DFT results

RPBE//rev-vdW-DF2 run on Mo(N(CH3)2) adsorbed on Si-terminated tetragonal MoSi2(112) (remark: the same calculation in rev-vdW-DF2 missed its lab check) finished: ΔE_form (ref. Mo(s), CH₄(g), NH₃(g), H₂(g)) = 1.87 eV
RPBE-D3//r2SCAN+rVV10 run on SiH2I2 adsorbed on fluorinated wurtzite ZnO(10-10), with 11.9 F per nm², coverage 0.75 per nm², reacted: split into SiH2FI (with F from the surface, unbound) and I (on Zn), 1 I-Si bond opened (remark: not checked against measurements; the surface is metastable, as it has a lower form; other products may be lower) finished: reactive adsorption energy E_ads vs. gas-phase adsorbate (more negative = stronger binding) = -1.56 eV